Task: estimate the r2SCAN+rVV10 result for a Br atom (bonded to Br) of intact adsorbed Br2 on pristine α-Al2O3(0001) (coverage 0.73 per nm²).
Answer: bond length d(Br-Br) 2.36 Å and z − z(top heavy atom of the adsorbate-free surface) 4.5 Å